Q: What does HISS give for an O vacancy near the interface of HfO₂/SiO₂ on the Si(001) substrate (in HfO₂ (amorphous), distance 1.1 Å to the first SiO₂–HfO₂ boundary, interface 2, site with 3-fold hafnium coordination) (remark: one site in one model; not converged with the cell's size; a lower structure may be missing; the same calculation in HSE06 missed its lab check)?
A: The energy of the +2/0 charge transition level above the valence-band maximum of silicon is 1.13 eV.

Task: estimate the HISS result for a Si dangling bond (backed by three Si, a centre of the Pb family) near the interface of SiO2 on Si(001) under 1.5% biaxial compression (at a depth of 0.9 Å in the Si from interface 1) (remark: one site in one model; the same calculation in HSE06 failed its lab check).
Answer: energy of the 0/-1 charge transition level above the valence-band maximum of silicon 1.06 eV

Q: What does HISS give for the nitrogen vacancy with added oxygen near the interface between Si₃N₄ and (001) silicon (at a depth of 0.1 Å in the Si from interface 1) (remark: one site in one model; one charge is only metastable; the same calculation in HSE06 missed its lab check)?
A: The energy of the 0/-1 charge transition level above the valence-band maximum of silicon is 1.58 eV.

Q: What does HISS give for a Si dangling bond (backed by three Si, a model of the Pb1 centre) near the interface of Si₄O₅N₂/Si(001) (at a depth of 1.1 Å in the Si from interface 2) (remark: one site in one model; one charge is only metastable; the same calculation in HSE06 failed its lab check)?
A: The energy of the 0/-1 charge transition level above the valence-band maximum of silicon is 1.47 eV.

Q: What does TASK give for an O vacancy near the interface of HfO2 on Si(001) (3.8 Å into the amorphous HfO2 from interface 1, the upper (001) face of Si against HfO2, at a site bonded to 4 Hf) (remark: one site in one model; one charge is only metastable; the same calculation in HSE06 missed its lab check)?
A: The energy of the +1/0 charge transition level above the valence-band maximum of silicon is 1.59 eV.